Computed values

Task: estimate the r2SCAN+rVV10 result for hexagonal ZnO(11-20) covered by cubic TlBr(110).
Answer: work of separation 0.564 J/m², shortest distance across 2.53 Å and interface dipole -0.783 eV

Task: estimate the r2SCAN+rVV10 result for Pd(001) on KBr(001) (rock salt structure) (remark: this method failed a lab check: a work of adhesion's change between two substrates).
Answer: work of separation 0.660 J/m², work of adhesion (at most twice the metal's surface energy) 0.660 J/m² and contact angle 133 degrees